{"formula": "amorphous Y2Si2O7", "case": "reaction Si-O + HF → Si-F + H-O of one molecule with one Si-O bond, at one 1.61 Å bond picked for a low transition state, with the attacked Si bonded to 4 O, and the leaving O to 1 Si and 2 Y at angles of 88° and 141° to the bond", "xc": "r²SCAN+rVV10", "remark": "this method missed its lab check on reaction energies; a learned potential made the glass; other bonds change too; the search is unsure in glasses with a metal; the molecule splits at another bond first; the attacked bond doesn't fully break", "ΔG_rxn (25 °C, each gas at 1 bar) [eV]": 0.04, "ΔG_rxn (400 °C, each gas at 1 bar) [eV]": 0.65, "ΔG_rxn (900 °C, each gas at 1 bar) [eV]": 1.43}
{"formula": "3C-SiC", "sg": "F-43m", "case": "nickel at the silicon position, spin-3/2 defect in the -1 charge state, nearly tetrahedral (T_d) symmetry, 3C host", "xc": "PBEsol on HSE06 geometries", "combined contribution of all carbon atoms to the net spin magnetisation [electrons]": 1.36, "combined contribution of all nickel atoms to the net spin magnetisation [electrons]": 1.24, "combined contribution of all silicon atoms to the net spin magnetisation [electrons]": 0.40}
{"formula": "bare Pd(111) surface", "case": "surface Pd atom (bonded to 9 Pd, and to N of the adsorbate; 0.1 Å above the adsorbate-free surface's top heavy atom) beside reacted SiH(NMe2)3 (split into C6H18N3Si (on Pd) and H (on Pd)), adsorbed at a surface density of 0.95 × 10¹⁴ per cm²", "xc": "r²SCAN ΔSCF on r²SCAN+rVV10 geometries", "remark": "its lab check passed, but had no case like this; other products may be lower", "E_B(Pd 3d5/2) (E_F = 0, calibrated to one experimental line) [eV]": 335.40, "binding energy offset of the palladium 3d5/2 photoemission peak from the substrate's own peak [eV]": 0.32, "initial-state part of BE(Pd 3d5/2) − BE(substrate Pd 3d5/2) [eV]": 0.28, "screening component of the substrate-referenced palladium 3d5/2 binding-energy shift [eV]": 0.04}
{"formula": "clean Ge(111)-2×2 with adatoms", "case": "reaction SiH3Cl(g) → SiH3* + Cl* (dissociative adsorption; SiH3 goes to the Ge rest atom and Cl to the Ge adatom) at an adatom and the nearest rest atom (bare Ge and bare Ge), 1.66 nm² cell", "xc": "transition-state theory on RPBE//r²SCAN+rVV10", "remark": "r2SCAN+rVV10 missed its lab check on barriers", "log10 of the gas-surface reaction rate in s⁻¹ per free site at a reactant gas pressure of 1 Torr and 300 °C": -4.7, "log10 of the gas-surface reaction rate in s⁻¹ per free site at a reactant gas pressure of 1 Torr and 400 °C": -3.8, "log10 of the gas-surface reaction rate in s⁻¹ per free site at a reactant gas pressure of 1 Torr and 500 °C": -3.0}
{"formula": "TaN", "sg": "P-6m2", "case": "cleavage on the (10-11) plane, WC-type structure, cut between atomic planes 1.59 Å apart, with Ta outermost on one side and N on the other", "xc": "DFT (r2SCAN)", "remark": "r2SCAN probably overstates the clean faces' magnetism", "unrelaxed separation energy at an opening displacement of 0.15 Å [J m-2]": 0.290, "unrelaxed separation energy at an opening displacement of 0.3 Å [J m-2]": 0.973, "unrelaxed separation energy at an opening displacement of 0.45 Å [J m-2]": 1.842, "unrelaxed separation energy at an opening displacement of 0.54 Å [J m-2]": 2.394, "unrelaxed separation energy at an opening displacement of 0.6 Å [J m-2]": 2.762, "unrelaxed separation energy at an opening displacement of 0.8 Å [J m-2]": 3.942}
{"formula": "Ce-doped tetragonal ZrO2 (P42/nmc) with 6.25% of the cation sites substituted", "case": "in-plane lattice fixed to the polar phase's (111) plane at +1% biaxial strain, most stable orientation of this phase, one Zr30Ce2O64 special quasirandom structure", "xc": "DFT-PBEsol", "remark": "the same calculation in r2SCAN+rVV10 missed its lab check", "energy difference from the polar Pca2_1 film, E − E_film(Pca2_1) [meV per formula unit]": 14.5}
{"formula": "[Cu(C5H7O2)2]⁻(aq)", "case": "trigonal planar, singlet, ligand bound by 1 C and 2 carbonyl O; ligand, in any protonation state: acetylacetonate", "xc": "ωB97M-V/SMD//B3LYP-D4 with 12 explicit outer waters", "total IAO charge on the outer water molecules [e]": -0.48}
{"formula": "solid Fe(C17H31Si)2 (C17H31Si has SMILES CC(C)[Si]([C-]1C=CC(C)(C)C=C1)(C(C)C)C(C)C)", "case": "crystalline molecular solid, P-1 symmetry, primitive-cell Z = 2", "xc": "rev-vdW-DF2", "D_calc [g/cm3]": 1.168}
{"formula": "F diffusion within the Σ5 symmetric tilt grain boundary with (310) boundary plane and [001] tilt axis in fcc Cu", "xc": "RPBE", "remark": "the same calculation in r2SCAN missed its lab check", "Arrhenius activation energy for diffusion along [001], including any point-defect formation term [eV]": 0.50, "Arrhenius activation energy for diffusion along [1-30], including any point-defect formation term [eV]": 0.93, "change in diffusion activation energy from bulk to boundary (direction of lowest activation energy) [eV]": -0.54, "ΔQ + E_seg for the direction of lowest activation energy, with ΔQ = Q_gb − Q_bulk [eV]": -1.48}
{"formula": "indium zinc oxide (amorphous, 1 In per 1 Zn)", "case": "O atom (bonded to 2 In and 2 Zn; 3.98 Å from the defect) at interstitial H (charge -1; as H on metal; nearest metals In at 1.9 Å, In at 2.0 Å, In at 2.6 Å, In at 3.2 Å and In at 3.5 Å)", "xc": "LAK on r²SCAN geometries", "remark": "such values missed their lab check; a learned potential made the glass; usually not the lowest form at this charge", "¹⁷O quadrupole coupling constant (C_Q) [MHz]": 1.24}
{"formula": "interstitial O in the subsurface of Si-terminated Mo3Si(110)", "case": "weakest-bound of 7 O_ads per cell (10.3 nm⁻²) taken to its lowest-energy O_sub site ≤ 2.15 Å deep, the rest remaining O_ads", "xc": "r²SCAN+rVV10 on rescaled rev-vdW-DF2 geometries", "remark": "the same calculation in rev-vdW-DF2 missed its lab check on pure metals; metastable, as a structure with another adatom moved lies over 1 eV lower", "energy relative to adsorbed O [eV]": 2.27}
{"formula": "α-cristobalite SiO2(101) with 4.9 single silanols per nm²", "case": "band of the O-H stretch of OH bonded to Si (mixed with the O-H stretch of weakly hydrogen-bonded OH bonded to Si; one mode per cell) at the reacting site after the step O-SiMe3* + AlMe3 → O-AlMe2* + SiMe4 (earlier: SiMe3(NMe2) binds at O-H and loses NMe2 as HNMe2), 1.6 nm² cell", "xc": "rev-vdW-DF2", "remark": "the product may have lower forms", "d_avg of the bonds involved in the stretching mode [Å]": 0.974}
{"formula": "diamond (C)", "case": "copper interstitial, charge state q = 0, spin S = 1/2, defect density 1×10²⁰ cm⁻³", "xc": "r²SCAN + T-matrix and Boltzmann transport", "remark": "this method missed its lab check; leaves out scattering by the defect's spin or reorientation; rough, as its electronic state depends on the k-points; rough, as an atom is too loosely held to be harmonic; the force constants are rough", "200 K lattice thermal conductivity [W/m-K]": 710, "400 K lattice thermal conductivity [W/m-K]": 351, "600 K lattice thermal conductivity [W/m-K]": 317}
{"formula": "cyclo[CCHCHCHCHCH]* → cyclo[CCCHCHCHCH]* + H* on Rh(100)", "xc": "rev-vdW-DF2", "r(C···H) of the scissile bond in the transition structure [Å]": 1.58, "TS imaginary mode frequency with a frozen slab (absolute value) [cm^-1]": 758, "net Bader charge on the adsorbate in the activated complex [e]": -0.32, "ZPE correction to the forward barrier [eV]": -0.12}
{"formula": "wurtzite AlN", "sg": "P63mc", "case": "Sb on N's site, net spin 3 μB at charge +3 and 2 μB at charge +2", "xc": "DFT (r2SCAN)", "remark": "the spin is unsure; such values missed their lab check", "E(q = +3, R_eq of q = +2) − E(q = +3, R_eq of q = +3) [eV]": 0.59, "Huang–Rhys factor on the q = +3 potential energy surface, starting from the q = +2 structure": 12, "effective phonon energy at charge +3, +3/+2 configuration coordinate [meV]": 40, "E(q = +2, R_eq of q = +3) − E(q = +2, R_eq of q = +2) [eV]": 0.65, "Huang–Rhys factor on the q = +2 potential energy surface, starting from the q = +3 structure": 12, "effective phonon energy at charge +2, +3/+2 configuration coordinate [meV]": 44}
{"formula": "indium gallium oxide (amorphous, 1 In per 2 Ga)", "case": "O atom (of a hydroxyl; neighbours In at 2.18 Å (which has 5 O), In at 2.21 Å (5 O); H at 0.970 Å; 0.97 Å from the defect) at interstitial H (charge -1; as a hydroxyl; nearest metals Ga at 2.3 Å, In at 2.5 Å, In at 2.5 Å, In at 2.8 Å and Ga at 3.1 Å)", "xc": "DFT (r2SCAN)", "remark": "not checked against measurements; a learned potential made the glass; metals trap two of the electrons, and in HSE06 such forms are almost never as stable as charge +1; includes a lasting rearrangement of the glass; without the cell's charged background, about 0.2 eV higher per unit of positive charge; with the core hole its sign may differ", "initial-state contribution to the O 1s binding energy shift from the average over O atoms in the defect-free film [eV]": -0.13, "O 1s BE shift (initial state only, same atom, defective minus pristine) [eV]": 0.60}